We ran harmonic transition-state theory on r²SCAN+rVV10//rev-vdW-DF2 on the reaction cyclo[C(C)CHCHCHCH]* + O* → cyclo[C(C)CCHCHCH]* + OH* on Ru(0001) (remark: the same calculation in rev-vdW-DF2 missed its lab check on barriers) and found that its log10 of the forward rate constant in s⁻¹ (200 °C, per site at unit coverages) is -5.7, its log10 of the forward rate constant in s⁻¹ (300 °C, per site at unit coverages) is -2.4, its log10 of the forward rate constant in s⁻¹ (400 °C, per site at unit coverages) is 0.0 and its log10 of the backward rate constant in s⁻¹ (300 °C, per site at unit coverages) is 5.9.

We ran r²SCAN+rVV10 on rev-vdW-DF2 geometries on an ordered monolayer of the sulfonic acid C18H38O3S (R-SO3H → RSO3* + H*, R = octadecyl, H* on a surface anion) on clean monoclinic HfO<sub>2</sub>(-111) (remark: not checked against measurements; a small difference, which magnifies errors) and found that its reaction energy per added molecule (on going from 2.29 to 4.58 per nm², negative if favourable) is -3.2 eV.

When the reaction Si2H6(g) + H* → SiH3* + SiH4(g) (exchange with a surface group; the molecule's Si atom gives one of its own H atoms to the leaving group, and takes the surface's) at a surface Si atom on Si(001)-(2×1)-H surface, one C atom located just below the surface reaction site (surface cell area 2.36 nm²) is calculated with transition-state theory on ωB97M-V//r²SCAN+rVV10 (remark: not checked against measurements), the log10 of the rate of crossing the barrier in s⁻¹ (from the gas at 1 Torr, per free site, 400 °C) is -9.4, the log10 of the rate of crossing the barrier in s⁻¹ (from the gas at 1 Torr, per free site, 600 °C) is -6.6, the log10 of the rate of crossing the barrier in s⁻¹ (from the gas at 1 Torr, per free site, 800 °C) is -4.8, the log10 of the rate of crossing the barrier in s⁻¹ (from the gas at 1 Torr, per free site, 1000 °C) is -3.5, the log10 of the rate constant of crossing the barrier in s⁻¹ (from the adsorbed state, 400 °C) is -2.1 and the log10 of the rate constant of crossing the barrier in s⁻¹ (from the adsorbed state, 600 °C) is 1.3.

We ran DFT-PBEsol on CoCaSi (P4/nmm, #129) (r2SCAN-relaxed structure) (remark: without dispersion, so weakly bound layers or chains may lie too far apart) and found that its product ρλ of resistivity and mean free path (constant mean free path, along a) is 16.7 ×10⁻¹⁶ Ω m², its product ρλ of resistivity and mean free path (constant mean free path, along c) is 13.4 ×10⁻¹⁶ Ω m² and its product ρλ of resistivity and mean free path (constant mean free path, from the conductivity's mean over directions) is 15.5 ×10⁻¹⁶ Ω m².

We ran HSE06-D3//r²SCAN+rVV10 on CF<sub>4</sub> adsorbed on silicon (100)-(2×1) terminated with one F per dimer atom (molecular adsorption, coverage 0.85 nm⁻²) (remark: not checked against measurements) and found that its adsorption energy (negative if bound) is -0.14 eV.

We ran DFT-r2SCAN on a Zn atom (bonded to 4 O; 3.97 Å from the defect) at an O vacancy (charge 0; the missing O was bonded to 2 In and 1 Ga; nearest metals Ga at 1.8 Å, In at 1.8 Å, In at 2.7 Å, Ga at 2.9 Å and Zn at 3.3 Å) in low-density non-crystalline InGaZnO<sub>4</sub> (mass density 5.53 g/cm³) (remark: not checked against measurements; a learned potential made the glass; with the core hole its sign may differ) and found that its initial-state Zn 1s binding-energy shift (relative to its element's mean in the defect-free film) is 0.06 eV and its initial-state Zn 1s binding-energy shift (relative to the same atom without the defect) is -0.05 eV.

When a Si atom (bonded to 4 O at 1.61 to 1.65 Å; 6.4 Å into the amorphous SiO2 from the interface) in a stack of non-crystalline Al<sub>2</sub>O<sub>3</sub> layer over a non-crystalline SiO<sub>2</sub> underlayer is calculated with DFT-HSE06 (remark: one small model of the interface), the intrinsic-atomic-orbital (IAO) charge of Si (ground state) is 1.85 e.

We ran DFT-r2SCAN on La<sub>3</sub>Se<sub>4</sub> (I-43d, #220) (r2SCAN-relaxed structure) (remark: without dispersion, so weakly bound layers or chains may lie too far apart) and found that its ballistic conductance per area (across the (001) plane) is 0.277 ×10¹⁵ S/m², its ballistic conductance per area (across the (110) plane) is 0.285 ×10¹⁵ S/m² and its ballistic conductance per area (across the (111) plane) is 0.299 ×10¹⁵ S/m².

We ran transition-state theory on rev-vdW-DF2//r²SCAN+rVV10 on H2 adsorbed on a full inhibitor layer of (dimethylamino)trimethylsilane (bound by SiMe3(NMe2) + H* → SiC3H9* + C2H7N; 2.8 per nm²) on amorphous SiO2 with 4.1 OH per nm² (1.45 nm² cell, gas at 10 Pa) (remark: r2SCAN+rVV10 missed its lab check on layers' densities and losses; one patch of a glass that a learned potential made; the slab has a lower form) and found that its log10 of the equilibrium fractional coverage by the intact molecule, ignoring reactions (250 °C) is -6.6.

When a Zn atom (bonded to 4 O; 3.48 Å from the defect) at an O vacancy (charge 0; the missing O was bonded to 2 In and 2 Zn; nearest metals In at 2.0 Å, Zn at 2.0 Å, Zn at 2.1 Å, In at 2.4 Å and Zn at 3.4 Å) in amorphous In-Zn-O with In:Zn = 1:2 is calculated with HSE06 on r²SCAN geometries (remark: such values missed their lab check; a learned potential made the glass; it may ionize in a larger cell), the quadrupole coupling C_Q of ⁶⁷Zn is 22.5 MHz.

We ran PBEsol on HSE06 geometries on an interstitial Fe atom (Fe<sub>i</sub>) in β-Si<sub>3</sub>N<sub>4</sub> (P6<sub>3</sub>/m, #176) (charge 0, spin 1, about S6 symmetry, nucleus: N with 3 Si at 1.73 Å, 4.44 Å from the atom with the most spin, mean of 6 alike) and found that its isotropic ¹⁴N hyperfine coupling a is -0.48 MHz, its axial ¹⁴N hyperfine coupling b (A∥ = a + 2b) is 0.06 MHz, its quadrupole coupling eQVzz/h of ¹⁴N is -2.22 MHz and its net spin on the atom (in its Voronoi cell) is 0.000 electrons.

When an O atom (neighbours Ga at 1.85 Å (which has 4 O), Ga at 1.87 Å (4 O), Ga at 1.88 Å (3 O); 3.3 Å from the defect) at an O vacancy holding one H (charge 0; as H on metal; the missing O was bonded to 3 Ga; nearest metals Ga at 1.7 Å, Ga at 1.7 Å, Ga at 2.0 Å, Ga at 3.3 Å and Zn at 3.4 Å) in amorphous Ga-Zn oxide (Ga:Zn = 2:1) is calculated with HSE06 on r²SCAN geometries (remark: not checked against measurements; a learned potential made the glass; this form is never the stable one in HSE06), the isotropic ¹⁷O hyperfine coupling is -49.8 MHz, the principal ¹⁷O hyperfine value (smallest in size) is -44.1 MHz, the principal ¹⁷O hyperfine value (middle in size) is -44.4 MHz and the principal ¹⁷O hyperfine value (largest in size) is -60.8 MHz.